Formula & Space group & Case & Theory & Calculated minimum direct band gap [eV] & experiment \\
\hline
CaBe$_2$CS & P3m1 & - & GW (G0W0 from LDA) & 3.286 & - \\
pyrochlore La2Ti2O7 & Fd-3m & +1.5% uniaxial strain along [110] & HSE & 4.257 & unstrained La2Ti2O7 (monoclinic perovskite, P21): band gap = 3.8 eV \\